Computed values

According to transition-state theory on rev-vdW-DF2//r2SCAN+rVV10, the etch step (*N)3SiF + HF(g) → (*N)2SiF2 + *NH (HF breaking the Si-N back bond) on amorphous Si3N4 with 4.3 NH2 and 4.3 NH per nm² (at the Si that starts bonded to F at 1.61, N at 1.74, N at 1.74 and N at 1.75 Å, whose 1.75 Å bond breaks, 1.16 nm² cell) (remark: r2SCAN+rVV10 missed its lab check on barriers; a proton is already shared or passed in the adsorbed state; its edge-sharing tetrahedra may be unusually reactive; one patch of a glass that a learned potential made; one site of one small amorphous model; the surface is metastable, as it has a lower form) has a log10(k/s⁻¹) for barrier crossing from the adsorbed state at 25 °C of -19.8, a log10(k/s⁻¹) for barrier crossing from the adsorbed state at 250 °C of -5.8 and a log10(k/s⁻¹) for barrier crossing from the adsorbed state at 600 °C of 1.8. At the transition-state theory on HSE06-D3(BJ)//r2SCAN+rVV10 with a ωB97M-V cluster correction level, the etch step (*Si)SiCl3 → *SiCl + SiCl2(g) (SiCl2 leaving; once the site has reacted with 2 HCl) on Si(110), with one H on each top Si atom (1.25 nm² cell) (remark: r2SCAN+rVV10 missed its lab check on barriers; a higher saddle may lie on the way; a lower path may exist; other bonds change too) shows a log (base 10) of the elementary rate constant for barrier crossing, in 1/s, at a temperature of 25 °C of 2.0, a log (base 10) of the elementary rate constant for barrier crossing, in 1/s, at a temperature of 250 °C of 6.6 and a log (base 10) of the elementary rate constant for barrier crossing, in 1/s, at a temperature of 600 °C of 9.1. According to transition-state theory on ωB97M-V//r2SCAN+rVV10 with a CCSD(T) cluster correction, the reaction O-Si(OMe)3* + H2O → O-Si(OH)(OMe)2* + MeOH (co-reactant's ligand exchange; following O-H* + Si(OMe)4 → O-Si(OMe)3* + MeOH; the grafted Si is bonded to one O of the surface) on a-SiO2 surface, OH coverage 4.1 nm⁻² (surface cell area 1.45 nm²) (remark: r2SCAN+rVV10 missed its lab check on barriers; a higher saddle may lie on the way; one patch of a glass that a learned potential made) has a log10(k/s⁻¹) from the adsorbed state at 300 °C of 1.3 and a log10(k/s⁻¹) from the adsorbed state at 400 °C of 2.6. According to transition-state theory on r2SCAN+rVV10, the etch step (*Ge)GeI3 → *GeI + GeI2(g) (GeI2 leaving; once the site has reacted with 2 HI) on Ge(100)-(2×1), with one H on each dimer atom (1.28 nm² cell) (remark: this method missed its lab check on barriers; the products lie above the transition state) has a log (base 10) of the elementary rate constant for barrier crossing, in 1/s, at a temperature of 25 °C of 3.0, a log (base 10) of the elementary rate constant for barrier crossing, in 1/s, at a temperature of 250 °C of 7.3 and a log (base 10) of the elementary rate constant for barrier crossing, in 1/s, at a temperature of 600 °C of 9.6.